Within r2SCAN+rVV10, the (110) surface of CaTi2O4 (space group Cmcm) is found to have a surface formation energy of 1.65 J/m².
Within r2SCAN+rVV10, TiAsTe(0 1 1) surface (space group Immm, No. 71) is found to have a surface formation energy of 0.59 J/m².
Fe12As5(10-17) surface (space group R32, No. 155) was studied in r2SCAN+rVV10, where its surface formation energy equals 1.51 J/m².
The (001) surface of SrAs2S4 (space group P1) was studied in r2SCAN+rVV10 (remark: may be polar), where its surface formation energy equals 0.29 J/m².
Within DFT-r2SCAN, the (102) surface of CuZn2AlSe4 (space group I-42m) is found to have a surface formation energy of 0.49 J/m².
Within DFT-r2SCAN, CuSiAsS(11-20) surface (space group R3m, No. 160) is found to have a surface formation energy of 0.63 J/m².
Within DFT-r2SCAN, NaFe4As12(1 1 0) surface (space group Im-3, No. 204) is found to have a surface formation energy of 1.03 J/m².
The (010) surface of MgCrO4 (space group Cmcm) (no spin) was studied in r2SCAN+rVV10, where its surface formation energy equals 0.84 J/m².
Within r2SCAN+rVV10, wurtzite ZnTe(10-10) surface is found to have a surface formation energy of 0.40 J/m². As measured, ZnTe (F-43m) has a surface energy of 0.56 J/m² ((110) face, fracture energy, fracture experiments).
Within r2SCAN+rVV10, the (001) surface of SbSeBr (space group Pnma) is found to have a surface formation energy of 0.28 J/m².
Within DFT-PBEsol, the (111) surface of Ru3Ge7 (space group Im-3m) is found to have a surface formation energy of 1.29 J/m².
GeSiTe3(1 0 0) surface (space group P21/c, No. 14) was studied in r2SCAN+D4, where its surface formation energy equals 0.13 J/m².
CaPdPb(30-32) surface (space group P-62m, No. 189) was studied in DFT-r2SCAN, where its surface formation energy equals 0.78 J/m².
The (112) surface of CaCu6Ge2 (space group P4/mmm) was studied in DFT-r2SCAN, where its surface formation energy equals 1.23 J/m².
CaGeSe2(10-17) surface (space group R-3m, No. 166) was studied in r2SCAN+rVV10, where its surface formation energy equals 0.40 J/m².
wurtz-stannite AgCd2GaS4(1 0 0) surface was studied in DFT-r2SCAN, where its surface formation energy equals 0.43 J/m².